Simulation summary

crystal  symmetry  system  functional  longest distance from Ni to its first shell of neighbours [Å]  strain normal to the (100) plane [%]
monoclinic W-Ru-Ni compound W₂Ru₃Ni  Cm  (100) biaxial strain, ε = +1.2%  r²SCAN  2.762  -1.111